Computed values

| Crystal | Space group | Theory | Optical reflectivity R at 450 nm [%] | Optical reflectivity R at 550 nm [%] | Optical reflectivity R at 633 nm [%] | Optical reflectivity R at 650 nm [%] |
|---|---|---|---|---|---|---|
| La2CoZnN | P4/mmm | r2SCAN | 53 | 56 | 55 | 55 |
| CaPt4Ga6 | P-6m2 | r2SCAN | 51 | 66 | 70 | 70 |
| Tb9Sb5O5 | P4/n | r2SCAN | 37 | 35 | 32 | 31 |
| ZrCuSn2 | P4/nmm | r2SCAN | 55 | 54 | 54 | 54 |
| Mg3Rh2Ga9 | Immm | r2SCAN | 60 | 61 | 62 | 62 |
| MgIr4B4 | P42/nmc | r2SCAN | 50 | 50 | 48 | 48 |
| CaAs | P63/mmc | r2SCAN+rVV10 | 41 | 33 | 46 | 46 |
| La2MgFe2 | Cmmm | r2SCAN | 53 | 56 | 57 | 58 |
| Co5Zn2GaB2 | P4/mbm | r2SCAN | 42 | 50 | 54 | 53 |
| Pd8Au2Te | Immm | r2SCAN | 54 | 57 | 62 | 63 |
| ScHf2Pd4Si4 | Immm | r2SCAN | 51 | 48 | 48 | 49 |
| CaAu2ZnAl | I-4m2 | r2SCAN | 67 | 75 | 78 | 79 |
| Sc4GePTe2 | P2/m | r2SCAN | 36 | 36 | 42 | 42 |
| Sc2Ru3Ga | R-3m | r2SCAN | 56 | 59 | 63 | 63 |
| BaCaMgAl | F-43m | r2SCAN | 60 | 63 | 57 | 57 |
| LaPt2GaSi | P4/nmm | r2SCAN | 45 | 47 | 52 | 53 |
| CaYGa3 | Cmcm | r2SCAN | 42 | 50 | 44 | 44 |
| SrCaZn2Ga2 | P-3m1 | r2SCAN | 45 | 63 | 63 | 62 |
| Ti6SnN | R-3m | r2SCAN | 51 | 62 | 60 | 59 |
| Ti3Rh4Cu | P4/mmm | r2SCAN | 56 | 52 | 52 | 52 |
| Hf2FeIr | P4/mmm | r2SCAN | 46 | 46 | 48 | 48 |
| Sc4CuAl3 | P4/mmm | r2SCAN | 51 | 55 | 56 | 56 |
| TaRhGe | P-6m2 | r2SCAN | 64 | 53 | 57 | 57 |
| Zr3In | I4/mmm | r2SCAN | 50 | 58 | 54 | 54 |
| ScOsB2 | Pnma | r2SCAN | 46 | 48 | 53 | 53 |
| Ti2Co3Si | P63/mmc | r2SCAN | 60 | 57 | 55 | 55 |
| Sr3RhCu | P21/m | r2SCAN | 49 | 51 | 50 | 49 |
| Mg2PdIn | P63/mmc | r2SCAN | 58 | 60 | 59 | 60 |
| MgZn6Ga | Pmm2 | r2SCAN | 83 | 78 | 79 | 79 |
| RuPt8 | I4/mmm | r2SCAN | 70 | 75 | 76 | 77 |
| MgAgIn | P-62m | r2SCAN | 83 | 80 | 76 | 75 |
| Au3In2Ga | Cmcm | r2SCAN | 77 | 76 | 75 | 75 |